DFT results

Q: What does r2SCAN+rVV10 give for butylsilane adsorbed on pristine TiN(100) (1.16 nm² supercell)?
A: The nearest-neighbour distance from the molecule's Si to surface N is 1.76 Å, the nearest-neighbour distance from the molecule's H to surface Ti is 1.92 Å, the maximum relative elongation of the molecule's Si–H bonds on adsorption is 12 % and the q_Bader of the adsorbed molecule is 0.10 e.